DFT results

CpRh(COD)* -> CpRh(cyclo[CCH<sub>2</sub>CH<sub>2</sub>CHCHCH<sub>2</sub>CH<sub>2</sub>CH])* + H* on rhodium(100), cod: 1,5-cyclooctadiene; rev-vdW-DF2 (remark: this method puts whole depositions too far uphill; an adsorbate's ring lies on the surface, and has nearly left its metal); reaction energy with each species adsorbed separately: -2.06 eV
SiH<sub>4</sub>* → SiH<sub>3</sub>* + H* step on CsCl-type RuSi(110) with Ru/Si termination and a CO precoverage of 6.2 nm⁻², 0.97 nm² of surface per periodic cell; r2SCAN+rVV10//rev-vdW-DF2 (remark: not checked against measurements; it may split as it lands); reaction energy with each species adsorbed separately: -0.35 eV
the reaction CH3C(CH2)NH* → CH2C(CH2)NH* + H* on Hf/N-terminated HfN(100); optB88-vdW//rev-vdW-DF2 (remark: not checked against measurements); reaction energy with each species adsorbed separately: -0.24 eV
the reaction cyclo[C(CH3)(SiCl2)CHCHCHCH]* → (MeCp)* + SiCl2* on Si-terminated HfSi(210) (axes b < c < a); optB88-vdW//rev-vdW-DF2 (remark: not checked against measurements); reaction energy with each species adsorbed separately: -0.66 eV
the reaction CH3N(CH3)CH2C(CH3)O* → CH3N(CH3)CH2C(CH2)O* + H* on Ni/Si-terminated NiSi(010) (axes b < a < c); optB88-vdW//rev-vdW-DF2 (remark: not checked against measurements); reaction energy with each species adsorbed separately: 0.52 eV
reaction Co(tmeda)Cl2* → CoCl2* + tmeda* on Si-terminated CoSi2(111), tmeda: tetramethylethylenediamine; r2SCAN+rVV10//rev-vdW-DF2 (remark: this method puts whole depositions too far uphill); reaction energy with each species adsorbed separately: -0.18 eV
Al(CH<sub>3</sub>)<sub>2</sub>Cl–Br bond-breaking step Al(CH<sub>3</sub>)<sub>2</sub>BrCl* → Al(CH<sub>3</sub>)<sub>2</sub>Cl* + Br* on Al-terminated D023-ZrAl<sub>3</sub>(110); r2SCAN+rVV10//rev-vdW-DF2 (remark: this method puts whole depositions too far uphill); reaction energy with each species adsorbed separately: -0.57 eV
RuAl(110) with 1.0 F per square nanometre adsorbed on its terrace, etch step *RuF + *F → RuF2(g) (the Ru is an adatom, and takes F from the terrace), simulation cell with a 1.00 nm² cross-section parallel to the surface; r2SCAN+rVV10 (remark: not checked against measurements; r2SCAN+rVV10's magnetism here may be an artefact; the open-shell product is less sure); E<sub>rxn</sub> to the isolated products: 4.54 eV; desorption energy of the gas-phase product from its most stable adsorbed configuration found: 4.44 eV